Calculated properties

* Ag9Cu (C2/m, monoclinic), +2% uniaxial strain parallel to [001]: PET-OMat-S (machine-learned potential) volume 17 Å³/atom